Simulation summary

formula	symmetry	system	theory	remark	result
amorphous oxide with a metal composition of In:Ga:Zn = 2:3:1	-	In atom (bonded to 6 O; 3.89 Å from the defect) at an O vacancy holding one H (charge +1; as H on metal; the missing O was bonded to 1 In, 1 Ga and 2 Zn; nearest metals Zn at 1.9 Å, Zn at 2.0 Å, Ga at 2.1 Å, In at 2.4 Å and In at 3.3 Å)	r2SCAN	not checked against measurements; a learned potential made the glass; without the cell's charged background, about 0.2 eV higher per unit of positive charge; with the core hole its sign may differ	initial-state contribution to the In 1s binding energy shift from the average over In atoms in the defect-free film 0.09 eV; ΔE_B(In 1s, initial state) with respect to the same site in the defect-free cell 0.15 eV
hexagonal La2O3	P-3m1	Si on La's site next to interstitial O, charge +2, spin 1/2, about Cs symmetry, nucleus: La with 7 O at 2.31 to 2.73 Å, 3.3 Å from the atom with the most spin, mean of 2 alike	PBEsol on HSE06 geometries	-	spin density integrated over the atom's Voronoi cell 0.003 electrons
amorphous oxide with a metal composition of In:Ga:Zn = 1:2:1	-	O atom (bonded to 3 Ga; 2.66 Å from the defect) at an O vacancy (charge +2; the missing O was bonded to 1 In, 1 Ga and 1 Zn; nearest metals Ga at 1.9 Å, Zn at 2.1 Å, In at 3.0 Å, In at 3.1 Å and In at 3.4 Å)	r2SCAN	such values missed their lab check; a learned potential made the glass; the structure isn't a minimum in HSE06; includes a lasting rearrangement of the glass	C_Q (e²qQ/h) of ¹⁷O 6.40 MHz; asymmetry parameter of the nuclear quadrupole interaction 0.16
bilayer of GaSe-type Ga2SSe (S-Ga-Ga-Se from the bottom) on ZrS2 sliding from AbC AbbA to AbC BccB stacking	-	site letters run upward, cations lowercase and anions uppercase, layers constrained to equal in-plane lattice constants	optB86b-vdW	not checked against measurements; sensitive to the choice of valence shells	interlayer binding energy (in AbC AbbA stacking) 20.71 meV/Å²; interlayer sliding barrier for sliding away from AbC AbbA stacking 24.40 meV per unit cell; area-normalized sliding barrier for sliding away from AbC AbbA stacking 2.093 meV Å⁻²; per-cell sliding energy barrier out of AbC BccB stacking 6.57 meV per unit cell; peak interlayer shear stress (out of AbC AbbA stacking) 433 MPa
a single Co adatom on one layer of pseudomorphic Ru on Rh(111)	-	-	RPBE	not checked against measurements; the added element's arrangement is assumed	minimum activation energy for surface diffusion by hopping 0.231 eV
monoclinic HfO2	P2_1/c, No. 14	N atom occupying an O lattice site neighboring a Sn atom occupying a Hf lattice site, charge 0, spin 1/2, on the O site with 3 Hf at a mean 2.08 Å, about C1 symmetry, nucleus: Hf with 6 O at 2.04 to 2.25 Å and 1 N at 2.19 Å, 2.19 Å from the atom with the most spin	HSE06	this charge is never the stable one; the isotropic part lacks core polarization	¹⁷⁷Hf principal hyperfine coupling constant (smallest in magnitude) -21.4 MHz; ¹⁷⁷Hf HFC principal value A_ii (second largest in magnitude) -21.6 MHz; principal component of A(¹⁷⁷Hf) with the largest absolute value -23.8 MHz
HfZrO4	Pc, No. 7	C atom occupying an O lattice site neighboring a H interstitial defect, on the O sublattice with 2 Hf and 2 Zr neighbours, average bond length 2.19 Å, total magnetization 1 μB for q = -2 and 0 μB for q = -3, in a metastable structure at q = -2	HISS	one charge is never the lowest (negative U); such values missed their lab check	full width at half maximum of the emission band at 0 K for electron capture at charge -2 0.52 eV
otherwise clean AlN(11-20)	-	reaction C2H5* + H* → C2H6(g) (recombinative desorption) at two bonded surface atoms (Al-C2H5 and N-H), 1.07 nm² cell	r²SCAN+rVV10	its k-points omit Γ, so the gap may be too wide	lowest unoccupied eigenvalue of the final-state slab (E_vac = 0, any gas-phase product removed) -2.03 eV
amorphous oxide with a metal composition of In:Ga:Zn = 4:1:1	-	Ga atom (bonded to 4 O; 3.67 Å from the defect) at interstitial H (charge -1; as a hydroxyl; nearest metals In at 2.5 Å, In at 2.5 Å, Zn at 2.5 Å, In at 2.8 Å and In at 3.0 Å)	HSE06 on r²SCAN geometries	such values missed their lab check; a learned potential made the glass; metals trap two of the electrons, and in HSE06 such forms are almost never as stable as charge +1; includes a lasting rearrangement of the glass	⁷¹Ga quadrupole coupling C_Q (eQV_zz/h) 21.7 MHz
adsorbed CHOH on Ru(10-15) bearing 1.2 preadsorbed 2,3-dimethylbutadiene (dmbd) molecules per nm²	-	1.69 nm² cell, dmbd: 2,3-dimethylbutadiene	rev-vdW-DF2	this method missed its lab check on clean surfaces	formation energy taking CH4(g), H2O(g) and H2(g) as reference states 0.74 eV
Mo	Im-3m, No. 229	ordered V-for-Mo substitution (1 per 16 Mo sites), charge-neutral Mo15V cell with Pm-3m symmetry	r2SCAN	good to about 1 Å³	ΔV per V atom vs. the undoped host -2.3 Å3
amorphous HfO2 on amorphous InGaZn4O7	-	O atom (bonded to 1 Ga at 1.83 Å and 2 Hf at 2.16 to 2.25 Å; 3.1 Å from the defect's centre; 0.8 Å into the amorphous HfO2 from the interface) at In on Hf's site (charge -1; 0.6 Å into the amorphous HfO2 from the interface) in a stack	HSE06 ΔSCF	atoms' shifts narrowly missed their lab check; one small model of the interface	O 1s core-level shift with respect to the mean binding energy in the interior of a-HfO2 without the defect 0.08 eV